DFT results

an isolated pair of neutral W and Pb atoms, lowest electronic state found, classical scattering by the repulsive part of the potential, by centre-of-mass energy by scalar-relativistic r2SCAN (remark: not checked against measurements) => momentum-transfer cross section (at 100 eV) 6.01 Å², momentum-transfer cross section (at 300 eV) 3.92 Å², momentum-transfer cross section (at 1000 eV) 2.30 Å², momentum-transfer cross section (at 3000 eV) 1.34 Å²
amorphous InGaZnO4 of low density (5.24 g/cm³), Ga atom (bonded to 4 O; 3.21 Å from the defect) at an O vacancy holding one H (charge -1; as H on metal; the missing O was bonded to 2 Ga and 1 Zn; nearest metals Ga at 2.0 Å, Ga at 2.2 Å, In at 2.6 Å, Zn at 2.6 Å and Ga at 3.3 Å) by LAK on r2SCAN geometries (remark: such values missed their lab check; a learned potential made the glass; it may ionize in a larger cell; metals trap two of the electrons, and in HSE06 such forms are almost never as stable as charge +1) => quadrupole coupling C_Q of ⁷¹Ga 21.2 MHz
clean Mo(110), reaction [C5H4N]* + Mo(NtBu)2(NMe2)2 → NMe2* + [C5H4N]Mo(NtBu)2(NMe2)* (Mo(NtBu)2(NMe2)2 = bis(tert-butylimido)bis(dimethylamido)molybdenum) at a full inhibitor layer of pyridine (bound by pyridine → C5H4N* + ½ H2; 4.6 per nm²), less one molecule per cell,, 1.54 nm² cell by optB88-vdW//r2SCAN+rVV10 (remark: not checked against measurements; from a constrained structure, not a true saddle) => transition-state energy (relative to the separated reactants) 1.08 eV
[Co(OH)₄]²⁻(aq), tetrahedral, quartet by ωB97M-V/SMD//B3LYP-D4 with no outer waters => HOMO energy -8.036 eV, LUMO energy (may be a diffuse state) 0.945 eV, continuum solvation energy -961.9 kJ/mol, dipole moment (about the center of mass) 0.06 D